Calculated properties

- Ba3LaO4 (I4/mmm): r²SCAN NN La–O separation 2.42 Å, NN Ba–O separation 2.71 Å
- Mg₃Ni₂PtIn₃ (P6̄2m): r²SCAN NN Mg–Pt separation 2.63 Å, NN Mg–Ni separation 2.73 Å, NN Ni–In separation 2.82 Å
- Cu2ZrSeS2 (C2/m): r²SCAN NN Cu–S separation 2.26 Å, NN Cu–Se separation 2.38 Å, NN Zr–S separation 2.52 Å
- BiIrCl6 (C2): r²SCAN+rVV10 NN Ir–Cl separation 2.36 Å, NN Bi–Cl separation 2.71 Å
- Cu3Mn4S8 (Cm): r²SCAN NN Cu–S separation 2.22 Å, NN Mn–S separation 2.33 Å
- MgRh₃(SO₄)₆ (R3): r²SCAN NN S–O separation 1.44 Å, NN Rh–O separation 1.97 Å, NN Mg–O separation 2.04 Å
- BaTbMn₂O₆ (Cmmm): r²SCAN+U NN Mn–O separation 1.91 Å, NN Tb–O separation 2.39 Å, NN Ba–O separation 2.66 Å
- Ta₃SbS₈ (P6₃mc): r²SCAN NN Ta–S separation 2.39 Å, NN Sb–S separation 2.55 Å
- Hf₃Zr₃MnSb₂ (P6̄2m): r²SCAN NN Zr–Mn separation 2.65 Å, NN Zr–Sb separation 2.98 Å, NN Hf–Sb separation 3.01 Å
- Ni₅V(PO₄)₆ (R3): r²SCAN+U NN P–O separation 1.50 Å, NN V–O separation 1.78 Å, NN Ni–O separation 1.95 Å
- La₆SbAs₃S₂ (C2/m): r²SCAN+rVV10 NN La–As separation 3.00 Å, NN La–S separation 3.01 Å, NN La–Sb separation 3.14 Å
- Mg₂Co₃MnS₈ (R3̄m): r²SCAN NN Co–S separation 2.29 Å, NN Mg–S separation 2.40 Å, NN Mn–S separation 2.42 Å
- Ni₄In₂N (I4/mmm): r²SCAN NN Ni–N separation 1.83 Å, NN Ni–In separation 2.63 Å
- Sc₅Sn₄ (P6₃/mcm): r²SCAN NN Sc–Sn separation 2.85 Å, Sc–Sc nearest-neighbor distance 3.08 Å
- TbFeO3 (Pnma): r²SCAN+U NN Fe–O separation 2.01 Å, NN Tb–O separation 2.25 Å
- Cr₂ZrSe₄ (C2/m): r²SCAN NN Cr–Se separation 2.53 Å, NN Zr–Se separation 2.68 Å
- Sc₂Nb₃Si₄ (Pnma): r²SCAN Si–Si nearest-neighbor distance 2.42 Å, NN Nb–Si separation 2.57 Å, NN Sc–Si separation 2.73 Å
- K₃Ni₂SbO₆ (C2/m): r²SCAN+U NN Sb–O separation 2.02 Å, NN Ni–O separation 2.13 Å, NN K–O separation 2.63 Å
- DyCuGe (P6₃mc): r²SCAN NN Cu–Ge separation 2.46 Å, NN Dy–Cu separation 2.93 Å
- RaCrS₂ (P4/nmm): r²SCAN+rVV10 NN Cr–S separation 2.43 Å, NN Ra–S separation 3.20 Å
- NaHgScBr₆ (P3̄1c): r²SCAN+rVV10 NN Sc–Br separation 2.65 Å, NN Hg–Br separation 2.81 Å, NN Na–Br separation 2.95 Å
- K3NpO4(O2) (P21/c): r²SCAN O–O nearest-neighbor distance 1.45 Å, NN Np–O separation 1.88 Å, NN K–O separation 2.67 Å
- Hf₃AuCN (P3̄m1): r²SCAN NN Hf–C separation 2.24 Å, NN Hf–N separation 2.26 Å, NN Hf–Au separation 2.87 Å
- TlEuW₂O₈ (C2/c): r²SCAN NN W–O separation 1.78 Å, NN Eu–O separation 2.34 Å, NN Tl–O separation 2.82 Å